Simulation summary

STe in C2 by LDA (remark: doubtful: it relaxed to a cell whose proportions differ from the given one's by over 8%) -> shear modulus (Hill average) 20.28 GPa, Young's modulus (Hill average) 50.65 GPa, energy of mixing from S and Te in the P3221 structure 73.97 meV/atom, Poisson's ratio (Hill average) 0.249
Hf4S5Se5Zr in Cm by vdW-DF-C09 (remark: doubtful) -> mean electron mass 0.55 electron masses
Co4In3Sn4Pb in Amm2 by GGA-PBEsol -> volume 18.1 Å³ per atom
BaCaP2Zn in Cmc21 by PET-OMat-S (machine-learned potential) -> energy of formation -0.98 eV per atom
As2La2Pt in P63/mmc, substitutional Sn on the As site (Sn_As) (6-fold site), 1 of 12 replaced by HSE -> density of states within about 0.4 eV of the Fermi level 0.227 states/eV per atom
Sb2SiV4 in I4/mcm, (101)-oriented surface, film thickness 4.2 Å by WC -> density of states within about 0.2 eV of the Fermi level 0.918 states/eV per atom
As3PPd4Sr2 in P-4m2 by r²SCAN -> lattice constant a 4.421 Å, lattice constant c 10.01 Å
ScIn2N3 in Immm by PET-MAD-S 1.6 (machine-learned potential) -> bulk modulus 186 GPa
As2Te2TiZr in Imm2, (100)-oriented surface, film thickness 5.4 Å by HSE (remark: doubtful: it includes the strain energy of another functional's geometry) -> surface energy 0.90 J/m²
Ba2MgSr in P4mm, neutral Ba vacancy defect (v_Ba) (12-fold site), 32-atom cell, μi = μi(pure element) by rVV10 (remark: doubtful: it includes the strain energy of another functional's geometry) -> defect formation energy 0.99 eV
AlLa2Si in Pmc21, (010)-oriented surface, film thickness 12.1 Å by GGA-PBEsol -> surface energy 1.17 J/m²
CLaSc in Pmmn, neutral N in an interstitial position (N_i), 36-site supercell by HSEsol -> density of states within about 0.4 eV of the Fermi level 0.522 states/eV per atom